Calculated properties

MACE-MPA-0 (machine-learned potential) run on ZnTh2N3 [Immm, no. 71] finished: shear modulus (VRH average) = 73.51 GPa, E_VRH = 188.3 GPa, maximum zone-centre vibrational frequency of the computational cell = 624.7 cm^-1, ν (Hill average) = 0.281, polycrystalline longitudinal sound velocity = 4.766 km/s, shear sound speed (polycrystalline) = 2.632 km/s
EAM (force field) run on Ni2Pd [I4/mmm, no. 139] finished: shear modulus (VRH average) = 54.15 GPa, E_VRH = 145.1 GPa, C11 = 239.5 GPa, C12 = 84.17 GPa, C13 = 132.6 GPa, C33 = 180.5 GPa